Simulation summary

HI/Cu(111) adsorption system; rev-vdW-DF2; shortest interfacial I–Cu bond, adsorbate I to surface Cu: 2.79 Å; adsorbate I–H bond length: 1.65 Å